compound	space group	system	theory	relative energy E_rel (reference: Fmm2 ordering) [meV atom⁻¹]
Ag2HgSiSe2Te2	Cm	Cm order with 58% unlike pairs	PBEsol	-2.236